Computed values

crystal  functional  activation barrier with respect to the separately adsorbed reactants [eV]
*CH$_3$C(O)CHC(CH$_2$)O + *O → *CH$_2$C(O)CHC(CH$_2$)O + *OH on Mo(321)  RPBE//rev-vdW-DF2  1.49